{"compound": "V6ZnAl", "space_group": "Amm2", "method": "r²SCAN", "bulk modulus [GPa]": 136}
{"compound": "U3VSb5", "space_group": "P6_3/mcm", "method": "r²SCAN", "bulk modulus [GPa]": 73}
{"compound": "Bi3Mg2Sb3O14", "space_group": "R-3m", "method": "r²SCAN", "bulk modulus [GPa]": 165}
{"compound": "Ba8AgO2", "space_group": "C2/c", "method": "r2SCAN+rVV10", "bulk modulus [GPa]": 10}